r2SCAN gives Sr2Th3Ge3C (P63/mcm) a bulk elastic modulus of 67 GPa.
r2SCAN predicts that hexagonal HfK₂O₉Si₃ (P6₃/m) has a bulk elastic modulus of 70 GPa.